{"formula": "orthorhombic Al4Ni3Pt", "sg": "No. 65", "xc": "GGA-PBEsol", "longest distance from Al to its first shell of neighbours [Å]": 3.102}
{"formula": "monoclinic AlAs2Ga3P2", "sg": "No. 8", "case": "uniaxial [001] strain of -0.75%", "xc": "GGA-PBE", "longest distance from Al to its first shell of neighbours [Å]": 2.471, "mean transverse strain [%]": 0.169}
{"formula": "orthorhombic Al2AsN", "sg": "No. 31", "case": "uniaxial [100] strain of +1%", "xc": "DFT-LDA", "longest distance from Al to its first shell of neighbours [Å]": 1.982, "mean transverse strain [%]": -0.276}
{"formula": "monoclinic AlInN4Sc2", "sg": "No. 10", "case": "-1% equibiaxial strain in (001)", "xc": "DFT-LDA", "longest distance from Al to its first shell of neighbours [Å]": 2.144, "strain normal to the (001) plane [%]": 0.476}